First-principles data

Calculations on Y₂Pt₆B (yttrium platinum boride) [R3̄m, #166] with r2SCAN meta-GGA yield a CIELAB lightness L* of 81, a redness (a*) of -1, a b* of -1 and a CIE 1976 a,b chroma of 1.
Calculations on Ba2Rh3Ge [R-3m] with r2SCAN meta-GGA yield a CIELAB lightness L* of 78, a redness (a*) of 1, a b* of 7 and a CIE 1976 a,b chroma of 7.
With r2SCAN meta-GGA, we obtain for BaInSn intermetallic [Imm2, #44] a CIELAB lightness L* of 76, a redness (a*) of 1, a b* of -2 and a CIE 1976 a,b chroma of 2.
Calculations on W₃Mo intermetallic [Fm3̄m, #225] with r2SCAN meta-GGA yield a CIELAB lightness L* of 79, a redness (a*) of 0.00, a b* of 2 and a CIE 1976 a,b chroma of 2.
With r2SCAN meta-GGA, we obtain for Y₃Ni₂Rh₇ intermetallic [R3̄m, #166] a CIELAB lightness L* of 85, a redness (a*) of 2, a b* of 5 and a CIE 1976 a,b chroma of 5.
With r2SCAN meta-GGA, we obtain for Ni₅Zn₄In intermetallic [P4/mmm, #123] a CIELAB lightness L* of 77, a redness (a*) of -2, a b* of 19 and a CIE 1976 a,b chroma of 19.
With r2SCAN meta-GGA, we obtain for Ba3Zn4 [Cmcm] a CIELAB lightness L* of 81, a redness (a*) of 1, a b* of 10 and a CIE 1976 a,b chroma of 10.
Calculations on Ag3F4 [I4/mmm] with r2SCAN meta-GGA yield a CIELAB lightness L* of 14, a redness (a*) of 5, a b* of -26 and a CIE 1976 a,b chroma of 26.
With r2SCAN meta-GGA, we obtain for Ni₅SnS (nickel tin sulfide) [P4/mmm, #123] a CIELAB lightness L* of 80, a redness (a*) of -1, a b* of 8 and a CIE 1976 a,b chroma of 9.
Calculations on RuRhSn₄ intermetallic [I4/mcm, #140] with r2SCAN meta-GGA yield a CIELAB lightness L* of 72, a redness (a*) of 3, a b* of 1 and a CIE 1976 a,b chroma of 4.
With r2SCAN+rVV10, we obtain for CaRh4Bi12 [Im-3] a CIELAB lightness L* of 83, a redness (a*) of -2, a b* of 1 and a CIE 1976 a,b chroma of 2.
With r2SCAN meta-GGA, we obtain for MgAg₆In intermetallic [Amm2, #38] a CIELAB lightness L* of 92, a redness (a*) of 2, a b* of 4 and a CIE 1976 a,b chroma of 4.
With r2SCAN meta-GGA, we obtain for SrAu₂Sn₂ intermetallic [C2/m, #12] a CIELAB lightness L* of 75, a redness (a*) of 5, a b* of -6 and a CIE 1976 a,b chroma of 8.
Calculations on Mg₃TaPt₄ intermetallic [P4/mmm, #123] with r2SCAN meta-GGA yield a CIELAB lightness L* of 82, a redness (a*) of 2, a b* of 4 and a CIE 1976 a,b chroma of 5.
With r2SCAN meta-GGA, we obtain for V₄Mo₄Cr intermetallic [I4/mmm, #139] a CIELAB lightness L* of 82, a redness (a*) of 0.00, a b* of 2 and a CIE 1976 a,b chroma of 2.
With r2SCAN meta-GGA, we obtain for Ga [C2/m] a CIELAB lightness L* of 94, a redness (a*) of -1, a b* of -1 and a CIE 1976 a,b chroma of 2.
Calculations on LaNi2Al9 [P6/mmm] with r2SCAN meta-GGA yield a CIELAB lightness L* of 85, a redness (a*) of -2, a b* of 2 and a CIE 1976 a,b chroma of 3.
Calculations on Ir [R-3m] with r2SCAN meta-GGA yield a CIELAB lightness L* of 88, a redness (a*) of 1, a b* of 0.00 and a CIE 1976 a,b chroma of 1.
Calculations on Ti2CoB2 [P4/mbm] with r2SCAN meta-GGA yield a CIELAB lightness L* of 76, a redness (a*) of 0.00, a b* of -2 and a CIE 1976 a,b chroma of 2.
Calculations on Mg2Rh9Ir [P4/mmm] with r2SCAN meta-GGA yield a CIELAB lightness L* of 90, a redness (a*) of 1, a b* of 4 and a CIE 1976 a,b chroma of 4.
With r2SCAN meta-GGA, we obtain for Pd₃AuAs₈ (palladium gold arsenide) [R3̄, #148] a CIELAB lightness L* of 81, a redness (a*) of 0.00, a b* of 0.00 and a CIE 1976 a,b chroma of 1.
With r2SCAN meta-GGA, we obtain for La₂W₂C₃ (lanthanum tungsten carbide) [C2/m, #12] a CIELAB lightness L* of 72, a redness (a*) of 4, a b* of 3 and a CIE 1976 a,b chroma of 5.
Calculations on SrCu₂In₃ intermetallic [Cmcm, #63] with r2SCAN meta-GGA yield a CIELAB lightness L* of 83, a redness (a*) of -1, a b* of -1 and a CIE 1976 a,b chroma of 2.
Calculations on Ba2RhAgGa [P4/nmm] with r2SCAN meta-GGA yield a CIELAB lightness L* of 72, a redness (a*) of -3, a b* of 9 and a CIE 1976 a,b chroma of 9.
With r2SCAN meta-GGA, we obtain for Sc10Ge3Si3 [P-62m] a CIELAB lightness L* of 76, a redness (a*) of -1, a b* of 4 and a CIE 1976 a,b chroma of 4.
Calculations on Li₂BaSi (lithium barium silicide) [Pmmn, #59] with r2SCAN meta-GGA yield a CIELAB lightness L* of 72, a redness (a*) of -1, a b* of -2 and a CIE 1976 a,b chroma of 2.
With r2SCAN meta-GGA, we obtain for Ag₃AuZn₂ intermetallic [C2/m, #12] a CIELAB lightness L* of 93, a redness (a*) of -1, a b* of 10 and a CIE 1976 a,b chroma of 10.
With r2SCAN meta-GGA, we obtain for CaF2-type PtAl₂ a CIELAB lightness L* of 93, a redness (a*) of -5, a b* of 19 and a CIE 1976 a,b chroma of 20.
Calculations on YPt2CuGa [I-4m2] with r2SCAN meta-GGA yield a CIELAB lightness L* of 76, a redness (a*) of 5, a b* of 2 and a CIE 1976 a,b chroma of 5.
Calculations on BaPd₄As₂ (barium palladium arsenide) [Cmmm, #65] with r2SCAN meta-GGA yield a CIELAB lightness L* of 73, a redness (a*) of -1, a b* of 2 and a CIE 1976 a,b chroma of 2.
With r2SCAN meta-GGA, we obtain for Ir₄AgB₃ (iridium silver boride) [Pmmm, #47] a CIELAB lightness L* of 72, a redness (a*) of 1, a b* of -2 and a CIE 1976 a,b chroma of 2.
Calculations on Ru₄RhGa₅ intermetallic [P4/mmm, #123] with r2SCAN meta-GGA yield a CIELAB lightness L* of 67, a redness (a*) of -2, a b* of -8 and a CIE 1976 a,b chroma of 8.